DFT results

Q: What does DD-RSH-CAM give for a Na-on-La substitution in A-type La2O3 (remark: r2SCAN misplaces the host's 4f levels; the host's gap may be too wide)?
A: The (2-/0) transition level above the valence band is 2.17 eV and the (2-/0) transition level below the conduction band is 4.11 eV.

Task: estimate the DD-r²SCAN result for a defect pair of the C self-interstitial and a substitutional N dopant in diamond (C) (lowest-energy configuration for each charge state).
Answer: (0/+) donor level above the valence band 0.70 eV, pressure coefficient of the (+1/0) transition level relative to the valence band maximum 0 meV/GPa and ∂(E_CBM − ε(+1/0))/∂P 5 meV/GPa

Task: estimate the HISS result for an As-on-O substitution in monoclinic HfO2 (3-coordinate O site, mean O–Hf bond length 2.08 Å, spin-only moments 0 μB (charge +5) and 1 μB (charge +4), charge +4 in a higher-lying local minimum) (remark: it has rearranged away from the named sites; one charge is never the lowest (negative U); this method missed its lab check).
Answer: (4+/5+) transition level above the valence band 3.40 eV and (4+/5+) transition level below the conduction band 3.18 eV

Q: What does rev-vdW-DF2 give for Re substituting for B in free-standing single-layer h-BN (remark: such values missed their lab check)?
A: The (0/+) donor level above the valence band is 1.13 eV, the ε(+1/0) vs. vacuum is -4.84 eV, the (-/0) acceptor level above the valence band is 4.06 eV and the ε(0/-1) vs. vacuum is -1.92 eV.

Q: What does HSE give for an interstitial As atom in triclinic Ge4Se3S in P-1, triclinic (alloy with ordered site occupancies) (remark: a lower state may be missing; this method missed its lab check)?
A: The (-/+) transition level above the valence band is 0.27 eV and the (-/+) transition level below the conduction band is 1.20 eV.

Q: What does dielectric-dependent range-separated hybrid r²SCAN give for NH2-for-S substitution in a suspended 2H-MoS2 monolayer (remark: such values missed their lab check)?
A: The (0/+) donor level above the valence band is 1.15 eV, the (0/+) donor level below the conduction band is 1.61 eV, the ε(+1/0) vs. vacuum is -5.51 eV, the (-/0) acceptor level above the valence band is 2.49 eV, the (-/0) acceptor level below the conduction band is 0.26 eV and the ε(0/-1) vs. vacuum is -4.17 eV.

Task: estimate the DD-RSH-CAM result for a Ga-on-Ta substitution in B-Ta2O5.
Answer: (-/0) acceptor level above the valence band 1.61 eV, (-/0) acceptor level below the conduction band 4.05 eV, (2-/-) double acceptor level above the valence band 2.20 eV and (2-/-) double acceptor level below the conduction band 3.46 eV

Task: estimate the r²SCAN result for a Ga-on-Si substitution in 4H-SiC (lowest-energy configuration for each charge state) (remark: not checked against measurements).
Answer: (-/0) acceptor level above the valence band 0.21 eV, pressure coefficient of the (0/-1) transition level relative to the valence band maximum 1 meV/GPa and ∂(E_CBM − ε(0/-1))/∂P 1 meV/GPa
Experimentally, SiC (4H, P63mc) has a defect level above the valence band of 267 meV (for Ga, acceptor, cubic site, photoluminescence).